* BiNOF6 (P-1, No. 2): the Bethe-Salpeter equation for an X-ray absorption spectrum (on r2SCAN's bands) Bethe–Salpeter O 1s photoabsorption cross section at the lowest-energy peak 9.84 Mb
* HgCd3Se4 (I-42m, No. 121), temperature: 300: r2SCAN+rVV10 r2SCAN-BTE phonon thermal conductivity at room temperature, maximised over all directions 1.10 W/(m K), isotopically pure average lattice thermal conductivity at room temperature (r2SCAN, BTE) 1.09 W/(m K), four-phonon contribution to the total scattering rate of heat-carrying phonons at room temperature (dispersion-corrected r2SCAN) 43 %, thermal-conductivity-weighted median phonon mean free path at room temperature from r2SCAN BTE calculations 8.8 nm, r2SCAN phonon thermal conductivity in the a direction at room temperature from Boltzmann transport theory 1.07 W/(m K), lattice contribution to the thermal conductivity along b at room temperature (Boltzmann transport, r2SCAN meta-GGA) 1.07 W/(m K)
* SrAgP (P6_3/mmc, No. 194): r2SCAN+rVV10 frequency of the lowest-lying optic mode at the zone centre 80 cm^-1, highest Γ-point phonon frequency including LO–TO splitting 282 cm^-1, average frequency of the IR-active modes 136 cm^-1
* RbV3Mo2O14 (Cm, No. 8): r2SCAN meta-GGA mean atomic volume 15.6 Å3/atom